{"formula": "Co-Ni-Ag-Cu compound CoNi3Ag4Cu8", "sg": "P3m1", "xc": "LDA", "remark": "doubtful: it includes the strain energy of another functional's geometry", "excess enthalpy over a mechanical mixture of P3m1 CoAgCu2 and P3m1 NiAgCu2 [meV/atom]": 9.100}